Simulation summary

InGaZnO4 (amorphous, low density, 4.75 g/cm³), Zn atom (bonded to 4 O; 3.43 Å from the defect) at interstitial H (charge -1; as H on metal; nearest metals Ga at 1.6 Å, Zn at 2.1 Å, Ga at 3.2 Å, Zn at 3.4 Å and In at 3.7 Å) | r²SCAN (remark: not checked against measurements; a learned potential made the glass; usually not the lowest form at this charge; without the cell's charged background, about 0.2 eV higher per unit of positive charge; with the core hole its sign may differ) | initial-state Zn 1s binding-energy shift (relative to its element's mean in the defect-free film): -0.32 eV | initial-state Zn 1s binding-energy shift (relative to the same atom without the defect): -0.08 eV
CH2C adsorbed on Si-terminated TiSi(210) (axes b < c < a) | RPBE//rev-vdW-DF2 (remark: the same calculation in rev-vdW-DF2 missed its lab check) | formation energy (against CH4(g) and H2(g)): 2.93 eV
ruthenium interstitial in amorphous In2O3, charge -1, mean over cells' lowest sites | r²SCAN (remark: a learned potential made the glass; charge or spin leaves the guest in some cells) | Bader charge of Ru: 0.62 e | net spin moment: 1 μB
non-defect Ga-O bond near the interface of a-InGaZnO4 covered by a-Al2O3, 2.3 Å into the amorphous InGaZnO4 from interface 1, total charge 0, reaction: among the atoms of Ga-O + HF, a step that breaks Ga-O and O-H and forms O-H | r²SCAN (remark: one path at one site in one model; not checked against measurements) | reaction energy (final less initial state): -0.16 eV
(111)-oriented Si slab terminated with one H per top atom and then given 0.9 Cl-for-H substitutions per nm², recoil ejection of SiCl from the surface, kick along the outward normal to the group SiCl as a whole, which has 3 Si-Si bonds to the surface and whose Si lies 2.09 Å below the highest atom, 1.15 nm² cell at 0 K | r²SCAN | mean length of its Si-Si bonds to the surface (before the kick): 2.35 Å | Si-Cl bond length within the group (before the kick): 2.09 Å | total Bader charge of the group (before the kick): -0.29 e
N on O's site in amorphous In-Ga-Zn oxide (In:Ga:Zn = 2:1:1), at an O site originally bonded to Zn at 1.99 Å, Zn at 2.02 Å, In at 2.15 Å, In at 2.17 Å | HISS (remark: a learned potential made the glass; not checked against measurements, and a related check on crystals missed; one site in one model) | transition level below conduction band (+1/-1): 1.73 eV | transition level above valence band (+1/-1): 1.52 eV
tetragonal (P42/nmc) ZrO2 with Ce on 6.25% of the cation sites, clamped to the polar phase's (001) plane at +1% biaxial strain, in its own lowest orientation, one quasi-random Zr30Ce2O64 cell | LDA (remark: the same calculation in r2SCAN+rVV10 missed its lab check) | mean static permittivity (at fixed strain): 52.9 | static permittivity normal to the film (at fixed strain, with its fourfold axis in the film's plane): 64.5 | lowest principal static permittivity (at fixed strain): 20.4 | middle principal static permittivity (at fixed strain): 64.5 | highest principal static permittivity (at fixed strain): 73.8
hexagonal wurtzite Al0.67Sc0.33N with 4.17% anion-site As doping, stress-free, one quasi-random Al32Sc16N46As2 cell | r²SCAN+rVV10 | mean Born effective charge of As (perpendicular to c): -1.73 e | mean Born effective charge of As (along c): -3.05 e
reaction Co(EtCp)2(g) + SiHCl3(g) → CoSi(s) + 2 cyclo[C(CHCH3)CHCHCHCH](g) + 3 HCl(g) | r²SCAN+rVV10//rev-vdW-DF2 (remark: this method missed its lab check, putting depositions too far uphill) | electronic reaction energy: 3.72 eV | reaction free energy with each gas at 1 bar (200 °C): 1.31 eV | reaction free energy with each gas at 1 bar (300 °C): 0.87 eV | reaction free energy with each gas at 1 bar (400 °C): 0.43 eV
amorphous In-Ga-Zn oxide (In:Ga:Zn = 4:1:1), In atom (bonded to 5 O; 2.79 Å from the defect) at interstitial H (charge -1; as a hydroxyl; nearest metals In at 2.4 Å, Zn at 2.6 Å, In at 2.8 Å, In at 2.8 Å and In at 3.1 Å) | LAK on r²SCAN geometries (remark: such values missed their lab check, which had only other elements; a learned potential made the glass; metals trap two of the electrons, and in HSE06 such forms are almost never as stable as charge +1; includes a lasting rearrangement of the glass) | quadrupole coupling C_Q of ¹¹⁵In: -175 MHz
gaseous SrBr, name: strontium monobromide | ωB97M-V//ωB97X-D3(BJ) | Sr 5s share of the extra electron's orbital in the relaxed anion: 87 % | share of the extra electron's orbital in the relaxed anion that lies outside the free atoms' occupied shells: 9 % | root-mean-square radius of the extra electron's orbital in the relaxed anion: 2.9 Å
dissociation step *CH2NH → *CH2 + *NH on the (111) facet of Cu | harmonic transition-state theory on rev-vdW-DF2 (remark: this method missed its lab check on barriers) | log10 of the forward rate constant in s⁻¹ (200 °C): -3.6 | log10 of the forward rate constant in s⁻¹ (300 °C): -1.0 | log10 of the forward rate constant in s⁻¹ (400 °C): 0.9 | log10 of the backward rate constant in s⁻¹ (300 °C, per site at unit coverages): 6.2 | log10 of the reaction probability per collision from the gas (300 °C): -11.0
amorphous phase of In-Ga-Zn-O with 5:1:3 cation stoichiometry, In atom (bonded to 5 O; 3.29 Å from the defect) at an O vacancy holding one H (charge +1; as H on metal; the missing O was bonded to 3 In and 1 Zn; nearest metals In at 1.9 Å, In at 2.5 Å, In at 2.5 Å, Zn at 2.6 Å and In at 3.3 Å) | r²SCAN (remark: such values missed their lab check, which had only other elements; a learned potential made the glass; includes a lasting rearrangement of the glass) | quadrupole coupling C_Q of ¹¹⁵In: -273 MHz | field-gradient asymmetry η: 0.30
gas-phase reaction ZnEt2(NH2Me) → ZnEt2 + MeNH2 | r²SCAN-D4//PBE0-D3(BJ) (remark: not checked against measurements) | bond dissociation enthalpy at 298 K: 42.5 kJ/mol
one N2 molecule on free-standing pristine hexagonal bilayer SiO2, in its well within the opening | HSE06-D3(BJ) on r²SCAN+rVV10 geometries | calculated gap between the filled and empty levels at Γ (in a periodic sheet of 84 atoms): 6.78 eV
Ru(0001) with 1.0 Cl per nm² on its terrace, etch step *RuOCl + *Cl → RuOCl2(g) (the Ru is an adatom, and takes Cl from the terrace), 1.01 nm² cell | rev-vdW-DF2//r²SCAN+rVV10 (remark: not checked against measurements; its electronic state is in doubt; the open-shell product is less sure) | reaction energy (to the separated products): 5.63 eV | desorption energy of the gaseous product: 4.78 eV
an isolated pair of neutral O and Ar atoms, lowest electronic state found, spin-unrestricted | scalar-relativistic r²SCAN | net number of unpaired spins (2.4 Å apart): 2 | net number of unpaired spins (2.6 Å apart): 2 | net number of unpaired spins (2.8 Å apart): 2
a bilayer of α-In2Se3 (fourfold side down) on α-In2Se3 (fourfold side up) sliding from AcBbA BcCaB to AcBbA CaAbC stacking, at -2% biaxial strain, sites lettered from the bottom, anions in capitals | rev-vdW-DF2 (remark: not checked against measurements; a layer's own planes slip at some shifts, so it may keep its form only by symmetry; sensitive to the choice of valence shells) | interlayer binding energy: 15.88 meV/Å² | peak interlayer shear stress: 284 MPa
interstitial H at the Σ11 (113)[1-10] symmetric tilt grain boundary in L12 Al3Sc, most stable site, one solute atom per 1.11 nm² | r²SCAN | shortest H-Al distance from the solute: 1.74 Å | shortest H-Sc distance from the solute: 1.85 Å | Bader charge of the H solute: -0.87 e | Voronoi volume of the H solute: 12.2 Å³
single Zn atom on suspended single-layer 1T-HfS2 with one V_S in the top face | HSE06+rVV10 on r²SCAN+rVV10 geometries (remark: not checked against measurements) | barrier to pass through the sheet from where it lands (from above): 2.09 eV | barrier to pass through the sheet from where it lands (from below): 1.11 eV
Ti,C-codoped wurtzite Al0.67Sc0.33N with 8.33% of the cation sites occupied by Ti and 8.33% of the anion sites by C, stress-free, one quasi-random Al28Sc16Ti4C4N44 cell, single domain | HSE (remark: not checked against measurements) | piezoelectric constant e33: 2.91 C/m² | piezoelectric constant e31: -0.72 C/m² | piezoelectric constant e15: -0.16 C/m² | piezoelectric constant e31,f of a clamped film: -2.88 C/m²
bare monoclinic HfO2(-111), one impact of a neutral 50 eV Ar atom, incident along the normal, aimed at a point 0.1 Å from the middle of the widest gap between the top atoms, on a line that passes 0.30 Å from O 2.0 Å below the top and 1.78 Å from Hf 1.5 Å below the top, slab at 0 K | PBEsol on r²SCAN geometries (remark: not checked against measurements; one trajectory, not a mean) | lasting energy change (of the relaxed slab holding the Ar and whatever left it, at rest, over the untouched slab and the free projectile): 7.87 eV
(2×2) phase of fcc-site O on Ir(111) at 1/4 ML coverage, surface Ir atom (bonded to 9 Ir, and to N of the adsorbate; 1.1 Å below the adsorbate-free surface's top heavy atom) beside intact adsorbed HNMe2, coverage 0.98 per nm² | r²SCAN+rVV10 | shortest bond length Ir-Ir: 2.71 Å | longest bond length Ir-Ir: 2.79 Å | bond length Ir-N (to the adsorbate): 2.20 Å
SiCl-covered Co(0001), 0.85 nm² cell | r²SCAN+rVV10//rev-vdW-DF2 (remark: not checked against measurements; its magnetic state may differ from rev-vdW-DF2's; the program warned about an electronic state) | mean formation energy per adsorbate (8.2 per nm², against SiH4(g), HCl(g) and H2(g)): -1.94 eV